{"formula": "GaIn₆Sb₇", "sg": "R3, rhombohedral", "xc": "HSE06", "cell volume per atom [Å3/atom]": 34.1}
{"formula": "Pt₂NbS₄Te₂", "sg": "C2/m, monoclinic", "xc": "r2SCAN+D3(BJ)", "cell volume per atom [Å3/atom]": 22.3}
{"formula": "CoRuMoNb", "sg": "F4̄3m, cubic", "case": "uniaxial strain ∥ [111]: +1.2%", "xc": "SevenNet-0 (machine-learned potential)", "cell volume per atom [Å3/atom]": 14.7}
{"formula": "Ga₃Se₂S", "sg": "P3m1, trigonal", "case": "under 8 GPa", "xc": "r2SCAN+D3(BJ)", "cell volume per atom [Å3/atom]": 20.2}